Calculated properties

We ran r2SCAN+rVV10 on Li$_3$TaO$_4$(001) on a cubic CdS(100) substrate and found that its work per unit area to separate the interface into two free surfaces is 0.765 J/m^2, its shortest distance across the interface is 2.21 angstrom and its interface dipole is 0.206 eV.
We ran r²SCAN on quaternary Heusler SnNiCoMn and found that its enthalpy of formation is -0.2 eV/atom.
When P42/mnm NiF2(100) on F-43m ScPdSb(110) is calculated with r2SCAN+rVV10 with HSE06 band edges, the VBO (NiF$_2$ − ScPdSb) is -3.74 eV and the CBO (NiF$_2$ − ScPdSb) is 1.85 eV.
We ran r2SCAN+rVV10 on SiTe$_2$(0001) on a NbPd$_3$(112) substrate and found that its work per unit area to separate the interface into two free surfaces is 1.93 J/m^2, its shortest distance across the interface is 2.58 angstrom and its contact potential is -0.117 eV.
When TbAs(100) on a Ba$_3$In$_2$O$_6$(001) substrate is calculated with r2SCAN+rVV10, the shortest distance across the interface is 2.25 angstrom and the interface dipole is 1.37 eV.
When a TaO$_2$(100)/ZrSe$_2$(0001) stack is calculated with r2SCAN+rVV10 with HSE06 band edges (remark: this method failed a lab check: a barrier's change between two metals on one substrate), the Φ$_{Bn}$ is 0.186 eV and the Φ$_{Bp}$ is 0.660 eV.
When an YCu$_5$(10$\bar{1}$0)/Ta$_2$O$_5$(100) stack is calculated with r2SCAN+rVV10 with HSE06 band edges (remark: this method failed a lab check: a barrier's change between two metals on one substrate), the Φ$_{Bn}$ is 0.374 eV and the Φ$_{Bp}$ is 4.31 eV.
When AgInTe$_2$(001)/BaSnO$_3$(100) is calculated with r2SCAN+rVV10 with HSE06 band edges, the VBO (AgInTe$_2$ − BaSnO$_3$) is 2.35 eV and the CBO (AgInTe$_2$ − BaSnO$_3$) is 0.562 eV.
When WC(10$\bar{1}$0) on an Y$_3$Ge$_5$(001) substrate is calculated with r2SCAN+rVV10, the work per unit area to separate the interface into two free surfaces is 2.95 J/m^2, the shortest distance across the interface is 2.03 angstrom and the contact potential is 1.07 eV.
We ran r2SCAN+rVV10 with HSE06 band edges on BaO(100)/AuBr(001) and found that its VBO (BaO − AuBr) is 1.12 eV and its CBO (BaO − AuBr) is 1.84 eV.
When NiO(100) on a GaAs(100) substrate is calculated with r2SCAN+rVV10, the work per unit area to separate the interface into two free surfaces is 1.06 J/m^2, the shortest distance across the interface is 1.95 angstrom and the interface dipole is -0.788 eV.
When Sn(100) on a RhSi(111) substrate is calculated with r2SCAN+rVV10, the work per unit area to separate the interface into two free surfaces is 2.52 J/m^2, the shortest distance across the interface is 2.63 angstrom and the contact potential is -0.733 eV.